Computed values

Calculations on antipolar orthorhombic (Pbca) ZrO₂ doped with 6.25 cat.% In, charge-compensated by oxygen vacancies on 1.56% of the O sites (clamped to the polar phase's (111) plane at +2% biaxial strain, in its own lowest orientation, one quasi-random Zr30In2O63 cell) with PBEsol (remark: not checked against measurements) yield a total energy relative to the ferroelectric orthorhombic (Pca2_1) film of -0.2 meV per formula unit. With r2SCAN+rVV10, we obtain for antipolar orthorhombic (Pbca) ZrO₂ doped with 6.25 cat.% Nd, charge-compensated by oxygen vacancies on 1.56% of the O sites (clamped to the polar phase's (111) plane at +2% biaxial strain, in its own lowest orientation, one quasi-random Zr30Nd2O63 cell) (remark: not checked against measurements) a total energy relative to the ferroelectric orthorhombic (Pca2_1) film of -4.9 meV per formula unit. With LDA, we obtain for tetragonal P42/nmc Hf₀.₅Zr₀.₅O₂ with Ga substituting 12.5% of the cation sites and charge-compensating vacancies on 3.12% of the O sites (clamped to the polar phase's (001) plane at -2% biaxial strain, in its own lowest orientation, one quasi-random Hf14Zr14Ga4O62 cell) (remark: the same calculation in r2SCAN+rVV10 missed its lab check; the tetragonal cell is distorted, and is tetragonal only on average) a total energy relative to the ferroelectric orthorhombic (Pca2_1) film of -54.2 meV per formula unit. Calculations on polar Pca2₁ HfO₂ containing La on 6.25% of cation sites together with compensating O-site vacancies on 1.56% of O sites (clamped to the polar phase's (111) plane at +3% biaxial strain, in its own lowest orientation, one quasi-random Hf30La2O63 cell) with HSE06 on r2SCAN+rVV10 geometries (remark: not checked against measurements) yield a total energy relative to the ferroelectric orthorhombic (Pca2_1) film of -0.3 meV per formula unit. With PBEsol, we obtain for HfO₂ in the tetragonal P42/nmc phase with 6.25% yttrium and 6.25% tantalum substitution on the cation sublattice (clamped to the polar phase's (001) plane at -2% biaxial strain, in its own lowest orientation, one quasi-random Hf28Y2Ta2O64 cell) (remark: the same calculation in r2SCAN+rVV10 missed its lab check; the tetragonal cell is distorted, and is tetragonal only on average) a total energy relative to the ferroelectric orthorhombic (Pca2_1) film of 36.6 meV per formula unit. Calculations on Pca2₁ HfO₂ with La on 6.25% and Nb on 6.25% of the cation sites (clamped to the polar phase's (001) plane at -2% biaxial strain, in its own lowest orientation, one quasi-random Hf28La2Nb2O64 cell) with r2SCAN+rVV10 (remark: not checked against measurements) yield a total energy relative to the ferroelectric orthorhombic (Pca2_1) film of -22.7 meV per formula unit. Calculations on polar Pca2₁ HfO₂ containing Be on 3.12% of cation sites together with compensating O-site vacancies on 1.56% of O sites (clamped to the polar phase's (111) plane at 0% biaxial strain, in its own lowest orientation, one quasi-random Hf31BeO63 cell) with HSE06 on r2SCAN+rVV10 geometries (remark: not checked against measurements) yield a total energy relative to the ferroelectric orthorhombic (Pca2_1) film of 0.0 meV per formula unit. Calculations on antipolar orthorhombic (Pbca) ZrO₂ doped with 3.12 cat.% Be, charge-compensated by oxygen vacancies on 1.56% of the O sites (clamped to the polar phase's (001) plane at -2% biaxial strain, in its own lowest orientation, one quasi-random Zr31BeO63 cell) with PBEsol (remark: not checked against measurements) yield a total energy relative to the ferroelectric orthorhombic (Pca2_1) film of -40.4 meV per formula unit.